We ran DFT-r2SCAN on Ba3Pd3Ga intermetallic (C2/m) and found that its electrons per atom (filled shells, Ba 5p) is 6.0, its band centre from the Fermi level (filled shells, Ba 5p) is -14.04 eV, its electrons per atom (filled shells, Pd 4d) is 9.6, its band centre from the Fermi level (filled shells, Pd 4d) is -2.78 eV, its electrons per atom (filled shells, Ga 4s) is 1.5 and its band centre from the Fermi level (filled shells, Ga 4s) is -6.24 eV.
We ran DFT-r2SCAN on La3IrIn3Sn2 intermetallic (P-62m) and found that its electrons per atom (filled shells, In 5s) is 1.1, its band centre from the Fermi level (filled shells, In 5s) is -6.05 eV, its electrons per atom (filled shells, In 5p) is 2.0, its band centre from the Fermi level (filled shells, In 5p) is -3.10 eV, its electrons per atom (filled shells, Sn 5s) is 1.3 and its band centre from the Fermi level (filled shells, Sn 5s) is -7.62 eV.
When cadmium titanium oxide (Pmc2_1) is calculated with DFT-r2SCAN, the electrons per atom (filled shells, Cd 4d) is 9.9, the band centre from the valence band top (filled shells, Cd 4d) is -6.43 eV, the electrons per atom (filled shells, Ti 3d) is 2.0, the band centre from the valence band top (filled shells, Ti 3d) is -3.16 eV, the electrons per atom (filled shells, O 2p) is 5.0 and the band centre from the valence band top (filled shells, O 2p) is -2.20 eV.
When Ni2Ba2Sb2N (C2/m) is calculated with DFT-r2SCAN, the electrons per atom (filled shells, Sb 5p) is 4.0, the band centre from the Fermi level (filled shells, Sb 5p) is -2.84 eV, the electrons per atom (filled shells, N 2p) is 4.4 and the band centre from the Fermi level (filled shells, N 2p) is -4.10 eV.
We ran DFT-r2SCAN on ZnIn6Ga intermetallic (Amm2) and found that its electrons per atom (filled shells, Zn 3d) is 10, its band centre from the Fermi level (filled shells, Zn 3d) is -7.48 eV, its electrons per atom (filled shells, In 5s) is 1.3, its band centre from the Fermi level (filled shells, In 5s) is -4.69 eV, its electrons per atom (filled shells, In 5p) is 1.8 and its band centre from the Fermi level (filled shells, In 5p) is -3.69 eV.
When Ti5Mn4Al intermetallic (P4/mmm) is calculated with DFT-r2SCAN, the electrons per atom (filled shells, Ti 3d) is 3.0, the band centre from the Fermi level (filled shells, Ti 3d) is -1.76 eV, the electrons per atom (filled shells, Mn 3d) is 5.9, the band centre from the Fermi level (filled shells, Mn 3d) is -1.73 eV, the electrons per atom (filled shells, Al 3p) is 2.5 and the band centre from the Fermi level (filled shells, Al 3p) is -2.86 eV.
When Ba2GdFeO6 (Fm-3m) is calculated with r²SCAN+U, the electrons per atom (filled shells, Ba 5p) is 5.9, the band centre from the valence band top (filled shells, Ba 5p) is -10.57 eV, the electrons per atom (filled shells, Gd 5d) is 1.4, the band centre from the valence band top (filled shells, Gd 5d) is -2.63 eV, the electrons per atom (filled shells, Gd 4f) is 7.1 and the band centre from the valence band top (filled shells, Gd 4f) is -2.27 eV.
We ran r²SCAN+rVV10 on francium beryllium chloride (Fr3BeCl5) (I4/mcm) and found that its electrons per atom (filled shells, Cl 3p) is 5.6 and its band centre from the valence band top (filled shells, Cl 3p) is -1.18 eV.
We ran r²SCAN+rVV10 on C14H13CuN5O2 (P-1) and found that its electrons per atom (filled shells, Cu 3d) is 9.3, its band centre from the valence band top (filled shells, Cu 3d) is -2.78 eV, its electrons per atom (filled shells, C 2p) is 2.7, its band centre from the valence band top (filled shells, C 2p) is -5.76 eV, its electrons per atom (filled shells, O 2p) is 4.5 and its band centre from the valence band top (filled shells, O 2p) is -4.70 eV.
We ran DFT-r2SCAN on Ac5O4(TeO3)2I3 (C2/m) and found that its electrons per atom (filled shells, Ac 6d) is 1.1, its band centre from the valence band top (filled shells, Ac 6d) is -2.46 eV, its electrons per atom (filled shells, Ac 5f) is 0.4, its band centre from the valence band top (filled shells, Ac 5f) is -1.95 eV, its electrons per atom (filled shells, Te 5s) is 1.3 and its band centre from the valence band top (filled shells, Te 5s) is -8.86 eV.
We ran DFT-r2SCAN on La2Mg12Ga7 intermetallic (P-3) and found that its electrons per atom (filled shells, La 5d) is 2.3, its band centre from the Fermi level (filled shells, La 5d) is -1.95 eV, its electrons per atom (filled shells, La 4f) is 0.2, its band centre from the Fermi level (filled shells, La 4f) is -1.06 eV, its electrons per atom (filled shells, Ga 4s) is 1.6 and its band centre from the Fermi level (filled shells, Ga 4s) is -6.30 eV.
We ran r²SCAN+rVV10 on Cs3InCl4 (Cmcm) and found that its electrons per atom (filled shells, Cs 5p) is 6.0, its band centre from the valence band top (filled shells, Cs 5p) is -7.59 eV, its electrons per atom (filled shells, In 5s) is 1.8, its band centre from the valence band top (filled shells, In 5s) is -2.33 eV, its electrons per atom (filled shells, In 5p) is 1.0 and its electrons per atom (filled shells, Cl 3p) is 5.7.